Simulation summary

Mo5Pt4 (space group I4/mmm), (110) surface, 5.9 Å film by LDA (remark: doubtful: it includes the strain energy of another functional's geometry) -> γ_surf 2.8 J m-2
CuSr2 (space group Pnma, orthorhombic), (010)-oriented surface, 6.4 Å thick film by r2SCAN -> γ_surf 0.6 J m-2
Pd2B (space group Pnnm), (110) surface, 6.9 Å film by PBEsol -> γ_surf 1.6 J m-2
Al6IrSi2 (space group P-62m, hexagonal), (10-10)-oriented surface, 17.3 Å thick film by PET-OMat-S (machine-learned potential) -> γ_surf 0.8 J m-2
GaCu2Y2 (space group C2/c, monoclinic), (010)-oriented surface, 5.4 Å thick film by r2SCAN -> γ_surf 1.3 J m-2
cadmium diarsenide (CdAs2) (space group P41212, tetragonal), (001)-oriented surface, 20.6 Å thick film by r2SCAN -> γ_surf 0.3 J m-2
Sr3Si2As4 (space group C2/c), (001) surface, 9.3 Å film by PET-OMat-S+D3(BJ) (machine-learned potential) -> γ_surf 0.6 J m-2
Zn5AuCa6 (space group Cmmm, orthorhombic), (100)-oriented surface, 7.7 Å thick film by PET-OMat-S (machine-learned potential) -> γ_surf 0.6 J m-2